First-principles data

Calculations on bis(ethylcyclopentadienyl)ruthenium adsorbed on a full inhibitor layer of aniline (bound by aniline → C6H6N* + ½ H2; 3.5 per nm²), less one molecule per cell, on (2×1)-O/W(110) with 1/2 ML of O at 3-fold sites (1.70 nm² cell) with r²SCAN+rVV10 (remark: not checked against measurements) yield an adsorption energy for molecular (undissociated) adsorption, negative if favorable of -1.20 eV.
Calculations on bis(ethylcyclopentadienyl)ruthenium adsorbed on aminated (001) facet of monoclinic HfO2 with bridge sites occupied by NH2 at 3.8 groups/nm² and OH at 3.8 groups/nm² (1.06 nm² cell) with r²SCAN+rVV10 (remark: not checked against measurements; crowded by its periodic images; the slab has a lower form) yield an adsorption energy for molecular (undissociated) adsorption, negative if favorable of -0.99 eV.
With r²SCAN+rVV10, we obtain for (ethylcyclopentadienyl)(pyrrolyl)ruthenium adsorbed on a full inhibitor layer of acetic acid (bound by AcOH → C2H3O2* + ½ H2; 5.6 per nm²) on bare TiN(100) (1.78 nm² cell) (remark: not checked against measurements; its electronic state is in doubt) an adsorption energy for molecular (undissociated) adsorption, negative if favorable of -0.60 eV.
Calculations on H2O adsorbed on a full inhibitor layer of butyltrihydroxysilane (bound by Si(nBu)(OH)3 + H* → SiC4H11O2* + H2O; 2.8 per nm²) on amorphous SiO2 with 4.1 OH/nm² (1.45 nm² cell) with ωB97M-V//r²SCAN+rVV10 (remark: r2SCAN+rVV10 missed its lab check on layers' densities and losses; one patch of a glass that a learned potential made; the slab has a lower form) yield an adsorption energy for molecular (undissociated) adsorption, negative if favorable of -0.79 eV.